First-principles data

rhombohedral AuIn₂Sn₂Sb (R3m), +2.4% biaxial strain in the (0001) plane by TPSS → density of electronic states g(E) within roughly 0.2 eV on either side of the Fermi level 0.458 states/eV per atom
rock salt TiN (Fm3̄m) by DFT-PBE → density of electronic states g(E) within roughly 0.2 eV on either side of the Fermi level 0.427 states/eV per atom, average electron speed at the Fermi level 6.985 10⁵ m/s, polycrystalline shear modulus in the Voigt-Reuss-Hill approximation 189.4 GPa, Young's modulus (Voigt–Reuss–Hill average) 463.1 GPa, stiffness matrix element C11 584.3 GPa, stiffness matrix element C12 125.5 GPa [lab value: shear modulus 176.2 GPa, Young's modulus 440 GPa, C11 625 GPa (cubic), C12 171 GPa (cubic)]
hexagonal Pt₄Ge₃Si₃ (P6̄m2), on the lattice of Pt4Sn3Si3 by DFT-PBE → density of electronic states g(E) within roughly 0.2 eV on either side of the Fermi level 0.418 states/eV per atom
hexagonal MnFeAs (P6̄2m), at 6 GPa by DFT-PBEsol → density of electronic states g(E) within roughly 0.2 eV on either side of the Fermi level 0.549 states/eV per atom, near-EF spin polarization -66.93 %, largest atomic spin magnetic moment 2.902 μB [lab value: MnFeAs (Cu2Sb type, P4/nmm) at ambient pressure: ordered moment 3.6 μB (for Mn, M(II) site, mainly Mn)]